Calculated properties

Within r2SCAN+rVV10, H2 adsorbed on a full inhibitor layer of acetic acid (bound by AcOH + OH* → C2H3O2* + H2O; 3.9 per nm²) on amorphous Ta2O5 with 4.7 OH per nm² (1.27 nm² cell) (remark: this method missed its lab check on layers' densities and losses; one patch of a glass that a learned potential made; the reference surface relaxed to a lower form; the slab has a lower form) is found to have an adsorption energy for molecular (undissociated) adsorption, negative if favourable of -0.08 eV.

RuO4 adsorbed on a full inhibitor layer of 1,2,4-triazole (bound by triazole → C2H2N3* + ½ H2; 5.4 per nm²), less one molecule per cell, on clean (111) facet of Cu (A = 1.48 nm² per cell) was studied in rev-vdW-DF2//r2SCAN+rVV10 (remark: not checked against measurements; the inhibitors move aside, over an unknown barrier), where its adsorption energy for molecular (undissociated) adsorption, negative if favourable equals -2.28 eV.

Bis(tert-butylimido)bis(dimethylamido)molybdenum adsorbed on a full inhibitor layer of acetylacetone (enol) (bound by Hacac + NH2* → C5H7O2* + NH3; 3.4 per nm²), less one molecule per cell, on amorphous Si3N4 with 4.3 NH2 and 4.3 NH per nm² (1.16 nm² cell) was studied in r2SCAN+rVV10 (remark: not checked against measurements; crowded by its periodic images; one patch of a glass that a learned potential made; the slab has a lower form), where its adsorption energy for molecular (undissociated) adsorption, negative if favourable equals -0.89 eV.

Within optB88-vdW//r2SCAN+rVV10, MoOCl4 adsorbed on a full inhibitor layer of acetylacetone (enol) (bound by Hacac → C5H7O2* + ½ H2; 3.3 per nm²), less one molecule per cell, on clean (110) facet of Mo (A = 1.54 nm² per cell) (remark: not checked against measurements) is found to have an adsorption energy for molecular (undissociated) adsorption, negative if favourable of -3.58 eV.

Within HSE06-D3(BJ)//r2SCAN+rVV10, H2 adsorbed on amorphous SiO2 with 4.1 OH per nm², carrying the product of O-H* + RuCp2 → O-Ru(C5H5)* + CpH (A = 1.45 nm² per cell) (remark: not checked against measurements; one patch of a glass that a learned potential made; the precursor's own reaction is doubtful; the slab has a lower form) is found to have an adsorption energy for molecular (undissociated) adsorption, negative if favourable of -0.38 eV.

HfCl4 adsorbed on a full inhibitor layer of bis(dimethylamino)dimethylsilane (bound by SiMe2(NMe2)2 + H* → SiC4H12N* + C2H7N; 1.7 per nm²) on non-crystalline HfO2 with 6.7 surface OH groups per square nanometer (A = 1.19 nm² per cell) was studied in rev-vdW-DF2//r2SCAN+rVV10 (remark: not checked against measurements; includes a rearrangement of the surface; one patch of a glass that a learned potential made), where its adsorption energy for molecular (undissociated) adsorption, negative if favourable equals -1.79 eV.

Mo(CO)6 adsorbed on a full inhibitor layer of butanal (bound by butanal → C4H7O* + ½ H2; 4.0 per nm²) on bare W(110) (1.48 nm² cell) was studied in optB88-vdW//r2SCAN+rVV10 (remark: not checked against measurements), where its adsorption energy for molecular (undissociated) adsorption, negative if favourable equals -0.52 eV.

Within rev-vdW-DF2//r2SCAN+rVV10, bis(ethylcyclopentadienyl)ruthenium adsorbed on a full inhibitor layer of 1-hexyne (bound by BuCCH → C6H9* + ½ H2; 6.3 per nm²) on clean (0001) facet of Ru (A = 1.57 nm² per cell) (remark: not checked against measurements) is found to have an adsorption energy for molecular (undissociated) adsorption, negative if favourable of -0.53 eV.

Within HSE06-D3(BJ)//r2SCAN+rVV10, diethyl disulfide adsorbed on amorphous Al2O3 with 7.2 OH per nm² (1.11 nm² cell) (remark: not checked against measurements; one patch of a glass that a learned potential made; the slab has a lower form) is found to have an adsorption energy for molecular (undissociated) adsorption, negative if favourable of -1.23 eV.

Bis(cyclopentadienyl)dihydridomolybdenum adsorbed on Si(100)-(2×1), with one H on each dimer atom (1.18 nm² cell) was studied in HSE06-D3(BJ)//r2SCAN+rVV10 (remark: not checked against measurements), where its adsorption energy for molecular (undissociated) adsorption, negative if favourable equals -0.64 eV.

Within RPBE//r2SCAN+rVV10, tricarbonyl(trimethylenemethane)ruthenium adsorbed on bare TiN(100) (1.16 nm² cell) (remark: not checked against measurements) is found to have an adsorption energy for molecular (undissociated) adsorption, negative if favourable of 0.62 eV.

Within HSE06-D3(BJ)//r2SCAN+rVV10, RuO4 adsorbed on OH-covered Cu2O(100) (5.6 bridging OH per nm²), a model for native Cu oxide (A = 1.43 nm² per cell) (remark: not checked against measurements; an electron probably moves on adsorption; its electronic state is in doubt) is found to have an adsorption energy for molecular (undissociated) adsorption, negative if favourable of -1.46 eV.

WF6 adsorbed on model Ru native oxide: disordered RuO2 overlayer on Ru(0001), 3.8 OH per nm² (A = 1.57 nm² per cell) was studied in RPBE//r2SCAN+rVV10 (remark: not checked against measurements; includes a rearrangement of the surface; its electronic state is in doubt; one patch of a glass that a learned potential made), where its adsorption energy for molecular (undissociated) adsorption, negative if favourable equals 0.47 eV.

Within r2SCAN+rVV10, (cyclopentadienyl)tris(dimethylamido)hafnium adsorbed on clean (001) surface of C54-TiSi2 (A = 1.57 nm² per cell) (remark: not checked against measurements; the adsorbed molecule has a nearly broken bond; the slab has a lower form) is found to have an adsorption energy for molecular (undissociated) adsorption, negative if favourable of -2.32 eV.

HfCl4 adsorbed on a full inhibitor layer of 3-hexyne (bound by hexyne + H* → C6H11*; 2.7 per nm²) on Mo native oxide, modeled as a-MoO3 with 4.1 OH/nm² (A = 1.46 nm² per cell) was studied in r2SCAN+rVV10 (remark: not checked against measurements; one patch of a glass that a learned potential made), where its adsorption energy for molecular (undissociated) adsorption, negative if favourable equals -0.99 eV.

Tricarbonyl(trimethylenemethane)ruthenium adsorbed on a full inhibitor layer of butylphosphonic acid (bound by BuPO3H2 + OH* → PC4H10O3* + H2O; 4.5 per nm²), less one molecule per cell, on hydroxylated monoclinic ZrO2(-111), with 4.5 bridging OH per nm² (1.33 nm² cell) was studied in ωB97M-V//r2SCAN+rVV10 (remark: not checked against measurements; the reference layer relaxed to a lower form), where its adsorption energy for molecular (undissociated) adsorption, negative if favourable equals -0.66 eV.

Tricarbonyl(trimethylenemethane)ruthenium adsorbed on amorphous WO3 with 4.1 OH/nm² (model of the native oxide on W) (A = 1.46 nm² per cell) was studied in optB88-vdW//r2SCAN+rVV10 (remark: not checked against measurements; one patch of a glass that a learned potential made), where its adsorption energy for molecular (undissociated) adsorption, negative if favourable equals -0.84 eV.

Within optB88-vdW//r2SCAN+rVV10, tetrakis(dimethylamido)hafnium adsorbed on a full inhibitor layer of trimethoxy(propyl)silane (bound by Si(nPr)(OMe)3 → SiC6H15O3* + ½ H2; 1.8 per nm²) on clean (111) facet of Pt (A = 1.67 nm² per cell) (remark: not checked against measurements) is found to have an adsorption energy for molecular (undissociated) adsorption, negative if favourable of -1.01 eV.